Calculated properties

Task: estimate the HSE06 result for tetragonal Zn₄GeAs₂S₃ (space group I4̄m2).
Answer: computed smallest direct band-gap energy Eg,dir 1.28 eV and computed band-gap energy (incl. SOC) 1.20 eV

Task: estimate the r²SCAN result for a cubic NiGe₂(211) slab (space group Fm3̄m) (ISPIN = 1).
Answer: E_vac − EF 4.68 eV